At the PBEsol level, Al2InScO6 (space group P-3m1) (at 8 GPa) shows a volume of 10.2 Å³ per atom.
According to r²SCAN+SOC, Cd7MgSSe7 (space group P3m1) has a volume of 28.1 Å³ per atom.